Calculated properties

Within harmonic transition-state theory on r2SCAN+rVV10//rev-vdW-DF2, cyclo[C(CH₂CH₃)(SiI₃)CHCHCHCH]* decomposition to adsorbed ethylcyclopentadienyl and SiI₃* over Si-terminated NiSi₂(111) (remark: the same calculation in rev-vdW-DF2 missed its lab check on barriers) is found to have a log10 of the forward rate constant in s⁻¹ at 200 °C of 3.0, a log10 of the forward rate constant in s⁻¹ at 300 °C of 4.9, a log10 of the forward rate constant in s⁻¹ at 400 °C of 6.3, a 300 °C reverse rate constant per site at unit coverages, log10(k/s⁻¹) of -7.2 and a log10 of the reaction probability per incident gas molecule at 300 °C of -4.8.
the gas-phase electron-impact dissociative ionization Mo(CO)₆ + e⁻ → CO⁺ + Mo(CO)₅ + 2e⁻ was studied in r2SCAN-D4//ωB97X-D3(BJ) (remark: not checked against measurements), where its thermodynamic threshold (T = 0 K) equals 15.58 eV.
Tricarbonyl(trimethylenemethane)ruthenium adsorbed on a full inhibitor layer of 3-hexyne (bound by hexyne + H* → C6H11*; 3.0 per nm²) on hydroxylated monoclinic ZrO₂(-111) with 4.5 bridging OH nm⁻² (supercell area of 1.33 nm²) was studied in r2SCAN+rVV10 (remark: not checked against measurements), where its molecular ΔE_ads (negative for binding) equals -0.47 eV.
Pca2₁ HfO₂ with Gd on 6.25% and Nb on 6.25% of the cation sites (fully relaxed Hf₂₈Gd₂Nb₂O₆₄ supercell, one special quasi-random structure) was studied in r2SCAN+rVV10, where its mean Z* of Gd equals 4.05 e, its mean Z* of Hf equals 5.23 e, its mean Z* of Nb equals 6.17 e and its mean Z* of O equals -2.61 e.
Within RPBE ΔSCF on r2SCAN+rVV10 geometries, a surface Ni atom (bonded to 4 Si, and to C of the adsorbate; 0.3 Å above the adsorbate-free surface's top heavy atom) beside reacted Ni(CO)4 (split into C3NiO3 (on Ni and Si) and CO (on Ni)) on clean NiSi(010) surface (indexed in Pnma with b as the shortest axis) (at a coverage of 0.89/nm²) (remark: its lab check passed, but had no case like this; the thin slab distorts; the surface is metastable, as it has a lower form; other products may be lower) is found to have a XPS chemical shift of Ni 2p3/2 from the substrate component of -0.06 eV.
Within LDA on r2SCAN geometries, slip by 1/6[11-2] on (111) in TiAl in P4/mmm (under 3% compressive strain along the plane's normal, counting the work against that constant stress) (remark: not checked against measurements) is found to have an unstable SFE with out-of-plane relaxation only of 412 mJ/m² and a γ-surface energy at the full slip vector, atoms relaxed only perpendicular to the slip plane of 166 mJ/m².
Within DD-RSH-CAM, a P_Al center in monoclinic ordered Sc₀.₁₂₅Al₀.₈₇₅N in Cm, no. 8 (ordered alloy, Wyckoff position 2a, coordinated by 4 N at an average distance of 1.91 Å) is found to have a max. stable charge state q of 2 e.
Within harmonic transition-state theory on r2SCAN+rVV10//rev-vdW-DF2, the formation of 2 carbon adatoms from surface-bound C2 on the rhodium (211) face (remark: the same calculation in rev-vdW-DF2 missed its lab check on barriers; the slab's lower magnetic state isn't used) is found to have a log10 of the forward rate constant in s⁻¹ at 200 °C of -2.7, a log10 of the forward rate constant in s⁻¹ at 300 °C of 0.1, a log10 of the forward rate constant in s⁻¹ at 400 °C of 2.0 and a 300 °C reverse rate constant per site at unit coverages, log10(k/s⁻¹) of -6.4.
SiMe3(OEt) adsorbed on Si(100)-(2×1), with one OH and one H on each dimer, and every OH on the same side of the row (0.85 intact molecules per nm²) was studied in ωB97M-V//r2SCAN+rVV10 (remark: not checked against measurements), where its adsorption energy (negative if bound) equals -0.75 eV.
Within r2SCAN+rVV10, the reaction Si-C + H2O → Si-OH + H-C of one molecule with one Si-C bond in SiBCN glass (H atomic fraction 8%, model stoichiometry Si₂₈B₂₄N₅₄C₈H₁₀) (on average for 3 bonds taken as representative) (remark: barely checked against measurements; the glass is a bond-switching model; this glass's gap and easiest reactions may be those of defects; probably about 0.2 eV too low, to judge by coupled cluster on molecules; many such bonds gave no path; at some sites the attacked bond doesn't fully break) is found to have a reaction barrier measured from the free molecule and the empty glass of 2.82 eV and an activation barrier ΔE‡ referenced to the molecule's most stable precursor state at the bond of 1.89 eV.
Within ωB97M-V//ωB97X-D3(BJ), the gas-phase dissociation ScCl3(NCMe)⁺ → ScCl3 + MeCN⁺ (NCMe: acetonitrile) (remark: not checked against measurements) is found to have a dissociation energy at 0 K of 3.47 eV.
1L-WS₂ on 1L-MoS₂ (R-type, AbA CaC) (sites lettered from the bottom, anions in capitals, strained to a common lattice, doped by two symmetric gates, carriers at 300 K, atoms held fixed, steps are vacuum above minus below, each extrapolated to the plane midway between the outermost atoms) was studied in rev-vdW-DF2 with spin-orbit coupling (remark: the same calculation in r2SCAN+rVV10 missed its lab check), where its electrostatic potential difference across the stack at an electron concentration of 3×10¹³ cm⁻² equals 154.3 mV.
regular Al–O bond near the interface between amorphous In₃GaZn₂O₈ and amorphous Al₂O₃ on top of it (0.0 Å into the amorphous Al2O3 from interface 1, total charge 0, reaction: among the atoms of Al-O + H2, a step that breaks In-O, In-O, Zn-O, O-Al, O-Al, Al-O and H-H and forms Ga-H, Ga-O, In-H, Zn-O, Zn-O, O-Al, O-H and Al-O) was studied in r2SCAN + transition-state theory with a kT/h prefactor (remark: one path at one site in one model; a more direct path may be much lower; may include a change elsewhere in the stack; not checked against measurements), where its decadic logarithm of the forward rate constant in 1/s, corrected for zero-point energy, at 125 °C equals -20.4, its decadic logarithm of the forward rate constant in 1/s, corrected for zero-point energy, at 400 °C equals -6.6, its log10 of the ZPE-corrected reverse rate constant in s⁻¹ at 125 °C equals -14.8 and its log10 of the ZPE-corrected reverse rate constant in s⁻¹ at 400 °C equals -3.2.
zinc-blende CdTe in F-43m was studied in PBEsol, where its diagonal element of the isotropic on-site force-constant matrix of Cd equals 4.8 eV/Å².
Within optB88-vdW//r2SCAN+rVV10, the reaction [C4H9S]* + W(CO)6 → [C4H9S]W(CO)5* + CO at a full inhibitor layer of butanethiol (bound by BuSH → C4H9S* + ½ H2; 5.6 per nm²), less one molecule per cell, on bare TiN(100) surface (supercell area of 1.78 nm²) (remark: not checked against measurements; a higher saddle may lie on the way; a structure isn't fully relaxed; an unconfirmed saddle; the reference layer relaxed to a lower form) is found to have a reaction barrier from the adsorbed state of 3.07 eV.
the gas-phase dissociative electron attachment e⁻ + Hf(vinyl)4 → Hf(vinyl)3 + C2H3⁻ was studied in r2SCAN-D4//ωB97X-D3(BJ) (remark: not checked against measurements), where its thermodynamic threshold (T = 0 K) equals 3.00 eV.